SevenNet-l3i5 (machine-learned potential) predicts that Sr2CN2F2 (space group P-3m1, No. 164) (+0.5% uniaxial strain along [1-100]) has an atomic volume of 17.4 Å³/atom.

HSE06+D3 predicts that SO2Cl2 (sulfuryl chloride) (space group Fdd2, No. 43) (at 4 GPa) (remark: doubtful: it relaxed to a cell whose proportions differ from the given one's by over 8%) has a theoretical VBM–CBM gap of 5.89 eV.

r²SCAN gives VPdSi2 (space group P4/mmm, No. 123) an atomic volume of 13.2 Å³/atom.

DFT-LDA gives ZrWSe4 (space group P2/m, No. 10) a formation energy of -0.79 eV atom⁻¹.

r²SCAN gives Ti4Pt4In2BiSb (space group I-4, No. 82) (+3% uniaxial strain along [110]) an atomic volume of 20.4 Å³/atom.

HSE12s gives BaRhSiO6 (space group P312, No. 149) a lowest Γ-point phonon frequency excluding acoustic modes (imaginary reported as negative) of 92.46 cm-1.

PET-MAD-S 1.6 (machine-learned potential) gives Hg4STe3 (space group P3m1, No. 156) a formation energy of -0.18 eV atom⁻¹.

DFT-LDA gives PtPdNi2Si2 (space group P4mm, No. 99) (-0.8% uniaxial strain along [001]) an electronic density of states near the Fermi level (within about 0.2 eV) of 0.142 states/eV per atom, a strain energy of 0.644 meV/atom and a σ_uniaxial (tensile > 0) of -2.223 GPa.

DD-r2SCANH gives Ag2CdSiO4 (space group I-42m, No. 121) a theoretical minimum direct band gap of 2.695 eV.

BEEF-vdW gives Ag2HgSnS2Se2 (space group Fmm2, No. 42) a formation energy of -0.22 eV atom⁻¹.

HSE predicts that CsLiCu2Br4 (space group I222, No. 23) (+1% uniaxial strain along [100], other dimensions held) has a theoretical minimum direct band gap of 4.274 eV.

r²SCAN predicts that TiTaMnIr (space group F-43m, No. 216) has a formation energy of -0.46 eV atom⁻¹.

GGA-PBEsol predicts that Ti6PdSb2 (space group P-62m, No. 189) has a lowest Γ-point phonon frequency excluding acoustic modes (imaginary reported as negative) of 103.9 cm-1, a phonon-limited in-plane resistivity ρ_ab at 300 K of 190.0 μΩ cm, a phonon-limited resistivity along the c axis at 300 K of 25.65 μΩ cm, an electron-phonon mass enhancement parameter λ of 0.413 and an electron mean free path (EMFP) at 300 K of 2.908 nm.

HISS predicts that TaAs2 (tantalum diarsenide) (space group P6422, No. 181) (remark: doubtful) has an electronic density of states near the Fermi level (within about 0.2 eV) of 0.378 states/eV per atom.

HSE06+BSE predicts that Li4OI2 (space group I4/mmm, No. 139) has a refractive index n at 589 nm with electron-hole interaction of 2.177.

GGA-PBEsol predicts that ScPdP (space group F-43m) has an elastic stiffness coefficient c44 of 63.18 GPa, a Voigt-Reuss-Hill Poisson ratio ν_VRH of 0.350, a longitudinal sound velocity v_l (polycrystalline) of 5.705 km s⁻¹, an isotropic aggregate V_S of 2.740 km s⁻¹ and a Debye temperature from elastic constants of 354.5 K.

GGA-PBEsol predicts that MgZnCdHgSe4 (space group I-4, No. 82) has an atomic volume of 26.2 Å³/atom.

GGA-PBEsol predicts that Ca2PdSe (space group R-3m, No. 166) has a lowest Γ-point phonon frequency excluding acoustic modes (imaginary reported as negative) of 92.11 cm-1.

r²SCAN gives MoRuHg (space group I4mm, No. 107) (remark: without LO-TO splitting) a highest optical phonon frequency at Γ of 248 cm-1.

r²SCAN predicts that α-bismuth(III) oxide (space group P21/c, No. 14) (at 10 GPa) (remark: without LO-TO splitting) has a highest optical phonon frequency at Γ of 566 cm-1.

GW (G₀W₀@HSE06) predicts that Mg2CuGaSe4 (space group I-42m) has a theoretical minimum direct band gap of 2.452 eV.

rVV10 predicts that Y2Cl2I3Br (space group P1) has a harmonic mean of the directional hole effective masses of 1.090 m_e, a Hill-averaged shear modulus G_H of 4.98 GPa, an E_Hill of 13.03 GPa, a max. Γ phonon freq. (computed cell) of 248.9 cm-1, an energy of mixing ΔE_mix (reference states: YClBr2 and YClI2, both in space group C2/m) of 1.713 meV/atom and a Voigt-Reuss-Hill Poisson ratio ν_VRH of 0.308.

GGA-PBEsol gives Sn2Pb5Si (space group R3m, No. 160) an atomic volume of 36.7 Å³/atom.

DFT-LDA gives Mo2SbP (space group Pmn21) an electronic density of states near the Fermi level (within about 0.2 eV) of 0.576 states/eV per atom.